Simulation summary

Ti3Tc2Ag (P4/mmm) by DFT (r2SCAN) => reflectance (450 nm) 59 %, reflectance (550 nm) 57 %, reflectance (633 nm) 53 %, reflectance (650 nm) 53 %
Au4Ba3Bi4 (Immm) by r2SCAN+rVV10 => reflectance (450 nm) 47 %, reflectance (550 nm) 50 %, reflectance (633 nm) 52 %, reflectance (650 nm) 52 %
CuNbPt2 (P4/mmm) by DFT (r2SCAN) => reflectance (450 nm) 55 %, reflectance (550 nm) 58 %, reflectance (633 nm) 65 %, reflectance (650 nm) 66 %
Ho3Tl5 (Cmcm) by DFT (r2SCAN) => reflectance (450 nm) 57 %, reflectance (550 nm) 59 %, reflectance (633 nm) 62 %, reflectance (650 nm) 63 %
AsGe2Rh3Sc3 (P-62m) by DFT (r2SCAN) => reflectance (450 nm) 47 %, reflectance (550 nm) 41 %, reflectance (633 nm) 45 %, reflectance (650 nm) 46 %
AgGe3Te4 (Pm) by r2SCAN+rVV10 => reflectance (450 nm) 66 %, reflectance (550 nm) 62 %, reflectance (633 nm) 63 %, reflectance (650 nm) 63 %
CoNi2Pt (I-4m2) by DFT (r2SCAN) => reflectance (450 nm) 67 %, reflectance (550 nm) 68 %, reflectance (633 nm) 67 %, reflectance (650 nm) 67 %
Sc4Rh2Au (R-3m) by DFT (r2SCAN) => reflectance (450 nm) 34 %, reflectance (550 nm) 49 %, reflectance (633 nm) 55 %, reflectance (650 nm) 56 %
Au3SeTe4Y8 (R-3m) by r2SCAN+rVV10 => reflectance (450 nm) 28 %, reflectance (550 nm) 29 %, reflectance (633 nm) 25 %, reflectance (650 nm) 25 %
Ga6MgSn2 (C2/m) by DFT (r2SCAN) => reflectance (450 nm) 86 %, reflectance (550 nm) 86 %, reflectance (633 nm) 86 %, reflectance (650 nm) 86 %
Al3PtSn2Y3 (P-62m) by DFT (r2SCAN) => reflectance (450 nm) 47 %, reflectance (550 nm) 50 %, reflectance (633 nm) 51 %, reflectance (650 nm) 51 %
Bi2HgNpO8 (Cmmm) by DFT (r2SCAN) => reflectance (450 nm) 25 %, reflectance (550 nm) 22 %, reflectance (633 nm) 17 %, reflectance (650 nm) 19 %
ScZnSb2 (Cm) by DFT (r2SCAN) => reflectance (450 nm) 53 %, reflectance (550 nm) 57 %, reflectance (633 nm) 58 %, reflectance (650 nm) 58 %
Nb2Si2Zr (P4/mbm) by DFT (r2SCAN) => reflectance (450 nm) 49 %, reflectance (550 nm) 52 %, reflectance (633 nm) 53 %, reflectance (650 nm) 53 %
Ba2Pt2Sr (C2/m) by DFT (r2SCAN) => reflectance (450 nm) 36 %, reflectance (550 nm) 36 %, reflectance (633 nm) 34 %, reflectance (650 nm) 34 %
V2Co2Au (P4/mbm) by DFT (r2SCAN) => reflectance (450 nm) 61 %, reflectance (550 nm) 59 %, reflectance (633 nm) 57 %, reflectance (650 nm) 58 %
La4BiTeSe2 (P2/m) by r2SCAN+rVV10 => reflectance (450 nm) 29 %, reflectance (550 nm) 27 %, reflectance (633 nm) 22 %, reflectance (650 nm) 21 %
Ag4AuO4 (I4/m) by DFT (r2SCAN) => reflectance (450 nm) 34 %, reflectance (550 nm) 27 %, reflectance (633 nm) 26 %, reflectance (650 nm) 26 %
Cu5In (P4/mmm) by DFT (r2SCAN) => reflectance (450 nm) 51 %, reflectance (550 nm) 67 %, reflectance (633 nm) 75 %, reflectance (650 nm) 77 %
B2GeRu5Y2 (P4/mbm) by DFT (r2SCAN) => reflectance (450 nm) 42 %, reflectance (550 nm) 41 %, reflectance (633 nm) 44 %, reflectance (650 nm) 45 %
Au8In2Mg (C2/m) by DFT (r2SCAN) => reflectance (450 nm) 68 %, reflectance (550 nm) 75 %, reflectance (633 nm) 78 %, reflectance (650 nm) 78 %
BaLaO6Ti2 (P4/mmm) by r2SCAN+U => reflectance (450 nm) 12 %, reflectance (550 nm) 11 %, reflectance (633 nm) 9 %, reflectance (650 nm) 8 %
Tb3InN (Pm-3m) by DFT (r2SCAN) => reflectance (450 nm) 52 %, reflectance (550 nm) 58 %, reflectance (633 nm) 59 %, reflectance (650 nm) 58 %
CaCu2In2 (C2/m) by DFT (r2SCAN) => reflectance (450 nm) 52 %, reflectance (550 nm) 53 %, reflectance (633 nm) 65 %, reflectance (650 nm) 67 %
Ag4AuPt (C2/m) by DFT (r2SCAN) => reflectance (450 nm) 53 %, reflectance (550 nm) 58 %, reflectance (633 nm) 64 %, reflectance (650 nm) 66 %
Pt3Cu3Al2 (Pmmm) by DFT (r2SCAN) => reflectance (450 nm) 55 %, reflectance (550 nm) 58 %, reflectance (633 nm) 63 %, reflectance (650 nm) 64 %
Co4Ge6Mg (I-42m) by DFT (r2SCAN) => reflectance (450 nm) 48 %, reflectance (550 nm) 48 %, reflectance (633 nm) 46 %, reflectance (650 nm) 46 %
Ge4La2Ni3Sn (P-4m2) by DFT (r2SCAN) => reflectance (450 nm) 49 %, reflectance (550 nm) 50 %, reflectance (633 nm) 53 %, reflectance (650 nm) 53 %
CuRh2Se4 (C2/m) by DFT (r2SCAN) => reflectance (450 nm) 52 %, reflectance (550 nm) 53 %, reflectance (633 nm) 49 %, reflectance (650 nm) 49 %
Pt2RhRu (I-4m2) by DFT (r2SCAN) => reflectance (450 nm) 77 %, reflectance (550 nm) 78 %, reflectance (633 nm) 79 %, reflectance (650 nm) 80 %
YPbH (P-6m2) by DFT (r2SCAN) => reflectance (450 nm) 54 %, reflectance (550 nm) 49 %, reflectance (633 nm) 45 %, reflectance (650 nm) 44 %
CuPdS2 (Pmna) by DFT (r2SCAN) => reflectance (450 nm) 36 %, reflectance (550 nm) 38 %, reflectance (633 nm) 37 %, reflectance (650 nm) 37 %